Simulation summary

compound  space group  case  functional  remark  result
zincblende GaSb  #216  (110) slab, slab thickness = 8.8 Å  PET-OMat-S+D3(BJ) (machine-learned potential)  -  specific surface energy 0.67 J m⁻²
AlGaInAs₃  #8  neutral In-on-Al antisite (InAl) (site 2 of 2), pure-element reservoirs, 36-atom supercell  PBEsol+D3(BJ)  doubtful: it includes the strain energy of another functional's geometry  defect formation enthalpy ΔH_f 0.58 eV